| Formula | Space group | Method | Result |
|---|---|---|---|
| AgF5Pd | Immm | r2SCAN | number of electrons in occupied 4d states per Ag atom 9.5; centroid of the occupied Ag 4d PDOS (E_F = 0) -1.78 eV; number of electrons in occupied 4d states per Pd atom 7.7; centroid of the occupied Pd 4d PDOS (E_F = 0) -3.35 eV; number of electrons in occupied 2p states per F atom 5.6; centroid of the occupied F 2p PDOS (E_F = 0) -3.79 eV |
| Ga2IrLa8 | C2/m | r2SCAN | number of electrons in occupied 5d states per La atom 2.2; centroid of the occupied La 5d PDOS (E_F = 0) -1.41 eV; number of electrons in occupied 4f states per La atom 0.1; centroid of the occupied La 4f PDOS (E_F = 0) -1.16 eV; number of electrons in occupied 5d states per Ir atom 7.9; centroid of the occupied Ir 5d PDOS (E_F = 0) -2.76 eV |
| Nb4Re | R-3m | r2SCAN | number of electrons in occupied 4d states per Nb atom 4.2; centroid of the occupied Nb 4d PDOS (E_F = 0) -1.97 eV; number of electrons in occupied 5d states per Re atom 5.9; centroid of the occupied Re 5d PDOS (E_F = 0) -2.40 eV |
| K2La2PaS6 | C2/m | r2SCAN+rVV10 | number of electrons in occupied 3p states per K atom 6.0; VBM-referenced center of mass of the occupied K 3p partial DOS -14.73 eV; number of electrons in occupied 5d states per La atom 1.7; number of electrons in occupied 4f states per La atom 0.2; VBM-referenced center of mass of the occupied La 4f partial DOS -2.83 eV; number of electrons in occupied 6d states per Pa atom 2.3 |
| C13H17NO | P21 | r2SCAN+rVV10 | number of electrons in occupied 2p states per C atom 2.9; VBM-referenced center of mass of the occupied C 2p partial DOS -4.18 eV; number of electrons in occupied 1s states per H atom 0.7; VBM-referenced center of mass of the occupied H 1s partial DOS -4.72 eV; number of electrons in occupied 2p states per O atom 4.7; VBM-referenced center of mass of the occupied O 2p partial DOS -2.34 eV |
| GaHfZn | P-6m2 | r2SCAN | number of electrons in occupied 4p states per Ga atom 2.8; centroid of the occupied Ga 4p PDOS (E_F = 0) -3.52 eV |
| Co2Pd9Pt | P4/mmm | r2SCAN | number of electrons in occupied 3d states per Co atom 7.5; centroid of the occupied Co 3d PDOS (E_F = 0) -2.66 eV; number of electrons in occupied 4d states per Pd atom 9.3; centroid of the occupied Pd 4d PDOS (E_F = 0) -2.79 eV; number of electrons in occupied 5d states per Pt atom 9.0; centroid of the occupied Pt 5d PDOS (E_F = 0) -2.78 eV |
| HfScZr | I4mm | r2SCAN | number of electrons in occupied 3d states per Sc atom 1.8; centroid of the occupied Sc 3d PDOS (E_F = 0) -0.98 eV; number of electrons in occupied 5d states per Hf atom 3.1; centroid of the occupied Hf 5d PDOS (E_F = 0) -1.42 eV; number of electrons in occupied 4d states per Zr atom 3.2; centroid of the occupied Zr 4d PDOS (E_F = 0) -1.36 eV |